First-principles data

Q: What does r2SCAN+rVV10 give for the 1L-PtS₂/Ti₃C₂Cl₂ interface?
A: The work of adhesion W_adh for rigid separation is 0.246 J m⁻², the vertical distance between the monolayer and the surface is 3.344 Å, the WF of the contact is 4.507 eV and the VL shift on addition of the two-dimensional layer is 0.253 eV.

Q: What does r2SCAN+rVV10 give for the 1L-HfSe₂/Pd(111) interface?
A: The work of adhesion W_adh for rigid separation is 1.165 J m⁻², the vertical distance between the monolayer and the surface is 2.327 Å, the WF of the contact is 5.326 eV and the VL shift on addition of the two-dimensional layer is -0.292 eV.

Q: What does r2SCAN+rVV10 give for monolayer SnSe on ZrSiTe?
A: The work of adhesion W_adh for rigid separation is 0.347 J m⁻², the vertical distance between the monolayer and the surface is 3.364 Å, the WF of the contact is 4.897 eV and the VL shift on addition of the two-dimensional layer is -0.222 eV.

Q: What does r2SCAN+rVV10 give for the 1L-MoSe₂/Sb(0001) interface?
A: The work of adhesion W_adh for rigid separation is 0.266 J m⁻², the vertical distance between the monolayer and the surface is 3.473 Å, the WF of the contact is 4.225 eV and the VL shift on addition of the two-dimensional layer is -0.018 eV.

Q: What does r2SCAN+rVV10 give for the 1L-phosphorene/NbN(100) interface?
A: The work of adhesion W_adh for rigid separation is 1.413 J m⁻², the vertical distance between the monolayer and the surface is 2.766 Å, the WF of the contact is 3.275 eV and the VL shift on addition of the two-dimensional layer is 0.887 eV.

Q: What does r2SCAN+rVV10 give for the 1L-WS₂/In(001) interface?
A: The work of adhesion W_adh for rigid separation is 0.377 J m⁻², the vertical distance between the monolayer and the surface is 3.235 Å, the WF of the contact is 4.066 eV and the VL shift on addition of the two-dimensional layer is 0.274 eV.

Q: What does r2SCAN+rVV10 give for the 1L-MoSSe (S side down)/TiC(100) interface?
A: The work of adhesion W_adh for rigid separation is 0.482 J m⁻², the vertical distance between the monolayer and the surface is 3.005 Å, the WF of the contact is 4.668 eV and the VL shift on addition of the two-dimensional layer is -0.623 eV.

Task: estimate the r2SCAN+rVV10 result for the 1L-PdSe₂/Ga(010) interface (remark: the sheet didn't stay whole).
Answer: work of adhesion W_adh for rigid separation 2.213 J m⁻², vertical distance between the monolayer and the surface 1.906 Å, WF of the contact 4.803 eV and VL shift on addition of the two-dimensional layer 0.291 eV

Q: What does r2SCAN+rVV10 give for monolayer ZrS2 on Cu(111)?
A: The work of adhesion W_adh for rigid separation is 1.126 J m⁻², the vertical distance between the monolayer and the surface is 2.183 Å, the WF of the contact is 4.909 eV and the VL shift on addition of the two-dimensional layer is 0.297 eV.

Q: What does r2SCAN+rVV10 give for the 1L-α-In₂Se₃ (octahedral In down)/Ni(100) interface (remark: the sheet didn't stay whole)?
A: The work of adhesion W_adh for rigid separation is 4.705 J m⁻², the vertical distance between the monolayer and the surface is 1.573 Å, the WF of the contact is 5.094 eV and the VL shift on addition of the two-dimensional layer is -0.835 eV.

Q: What does r2SCAN+rVV10 give for monolayer MoSSe (Se side down) on ZrN(100)?
A: The work of adhesion W_adh for rigid separation is 1.026 J m⁻², the vertical distance between the monolayer and the surface is 3.00 Å, the WF of the contact is 2.164 eV and the VL shift on addition of the two-dimensional layer is 2.530 eV.

Q: What does r2SCAN+rVV10 give for monolayer GeS on Pt3Sn(111) (remark: the sheet didn't stay whole)?
A: The work of adhesion W_adh for rigid separation is 1.864 J m⁻², the vertical distance between the monolayer and the surface is 2.397 Å, the WF of the contact is 5.250 eV and the VL shift on addition of the two-dimensional layer is -0.864 eV.

Q: What does r2SCAN+rVV10 give for monolayer MoSe2 on HfTe2?
A: The work of adhesion W_adh for rigid separation is 0.266 J m⁻², the vertical distance between the monolayer and the surface is 3.592 Å, the WF of the contact is 4.883 eV and the VL shift on addition of the two-dimensional layer is -0.019 eV.

Task: estimate the r2SCAN+rVV10 result for the 1L-WSSe (Se side down)/Au(110) interface.
Answer: work of adhesion W_adh for rigid separation 0.719 J m⁻², vertical distance between the monolayer and the surface 2.673 Å, WF of the contact 5.079 eV and VL shift on addition of the two-dimensional layer -0.159 eV

Task: estimate the r2SCAN+rVV10 result for the 1L-SnO/Au(111) interface.
Answer: work of adhesion W_adh for rigid separation 1.069 J m⁻², vertical distance between the monolayer and the surface 2.381 Å, WF of the contact 5.172 eV and VL shift on addition of the two-dimensional layer -1.489 eV

Q: What does r2SCAN+rVV10 give for monolayer PdS2 on Ti(10-10) (remark: the sheet didn't stay whole)?
A: The work of adhesion W_adh for rigid separation is 7.543 J m⁻², the vertical distance between the monolayer and the surface is 1.08 Å, the WF of the contact is 3.924 eV and the VL shift on addition of the two-dimensional layer is 1.339 eV.